DFT results

Ge2Se3 in No. 166 by r2SCAN meta-GGA -> net transport spin polarization along the majority-spin direction 0.00 %, minimum plasma frequency over all directions 3.37 eV, largest principal plasma frequency 4.22 eV, ρ × λ 18.9 10⁻¹⁶ Ω m², resistivity × electron MFP, best axis 17.7 10⁻¹⁶ Ω m², resistivity times electron mean free path along the axis where the product is largest 21.9 10⁻¹⁶ Ω m²
calcium rhodium germanide (CaRh4Ge2) in No. 136 by r2SCAN meta-GGA -> crystallographic density Dx 8.72 g/cc, energy above the lowest-energy combination of other phases 49 meV per atom, E_coh per atom 5.14 eV per atom, D(EF) 0.62 per eV per atom